formula	symmetry	theory	remark	excess enthalpy over a mechanical mixture of Pnma BiSBr and Pnma BiSCl [meV per atom]
orthorhombic Bi$_{2}$S$_{2}$BrCl	No. 31	LAK	doubtful: it includes the strain energy of another functional's geometry	2.584